Simulation summary

formula & symmetry & theory & mean atomic volume [Å³/atom] \\
\hline
Y$_{2}$Cu$_{4}$ZnGe$_{3}$ & P$\bar{4}$m2, No. 115 & r2SCAN & 17 \\
Sr8Mn3N8 & C2/m & r2SCAN & 19 \\